Calculated properties

Calculations on the (010) facet of Co9Cu (No. 38) (18.8 Å film) with EAM (force field) yield a surface energy of 2.31 J/m².
Calculations on the (11-20) facet of AlAs3GaIn (No. 156) (8.3 Å film) with revPBE+D3(BJ) (remark: doubtful: it includes the strain energy of another functional's geometry) yield a surface energy of 0.82 J/m².
With SevenNet-l3i5 (machine-learned potential), we obtain for the (10-10) facet of hcp Sc (8.6 Å film) a surface energy of 1.24 J/m².
With GGA-PBE, we obtain for the (100) facet of Cu5Ni (No. 12) (12.2 Å film) (remark: doubtful: it includes the strain energy of another functional's geometry) a surface energy of 1.74 J/m².
With PW91, we obtain for the (111) facet of fluorite-type F2Pb (13.8 Å film) (remark: doubtful: it includes the strain energy of another functional's geometry) a surface energy of 0.20 J/m².
With GGA-PBE, we obtain for the (010) facet of AsMo2P (No. 26) (6.4 Å film) a surface energy of 2.18 J/m².
Calculations on the (110) facet of pyrite-type IrO2 (3.4 Å film) with r²SCAN (remark: doubtful: it includes the strain energy of another functional's geometry) yield a surface energy of 2.03 J/m².
With GGA-PBE, we obtain for the (11-20) facet of AgLaO2 (No. 194) (7.7 Å film) a surface energy of 0.63 J/m².